## TaPd2In (space group P4/mmm), on the lattice of ZrPd2In
DFT-r2SCAN results
bulk elastic modulus: 107 GPa

## Ag2BiTlSe4 (space group C2/m, No. 12)
PBEsol+D3(BJ) results
DOS within ~0.2 eV of EF: 0.399 states/eV per atom

## MgTiPd4 (space group Cmmm, No. 65)
DFT-HSE06 results
wavenumber of the lowest-lying optical phonon at the Brillouin zone centre (negative if imaginary): 54.19 cm-1

## Hf2MoSe4Te2 (space group P-6m2, No. 187), on the lattice of W2MoSe4Te2
DFT-HSE06 results
DOS within ~0.2 eV of EF: 0.154 states/eV per atom